tetragonal silicon disulfide / DFT-r2SCAN / misfit strain for the best symmetry-preserving match to Si(001) 2.0 % / minimal coincident interface area (MCIA) with Si(001) at 2% tolerance 30 Å² / misfit strain for the best simple symmetry-preserving match to Si(001) 2.0 % / epitaxial strain on Si(001) (best simple match) 2.0 %
chalcopyrite MgSnP₂ / DFT-r2SCAN / misfit strain for the best symmetry-preserving match to Si(001) 7.7 % / misfit strain for the best simple symmetry-preserving match to Si(001) 7.73 % / epitaxial strain on Si(001) (best simple match) 7.7 %
ordered chalcopyrite zinc tin phosphide / DFT-r2SCAN / misfit strain for the best symmetry-preserving match to Si(001) 3.6 % / misfit strain for the best simple symmetry-preserving match to Si(001) 3.64 % / epitaxial strain on Si(001) (best simple match) 3.6 %
NaBiF4 (space group P4/mmm) / DFT-r2SCAN / misfit strain for the best symmetry-preserving match to Si(001) 1.8 % / minimal coincident interface area (MCIA) with Si(001) at 2% tolerance 15 Å² / misfit strain for the best simple symmetry-preserving match to Si(001) 1.8 % / epitaxial strain on Si(001) (best simple match) 1.8 %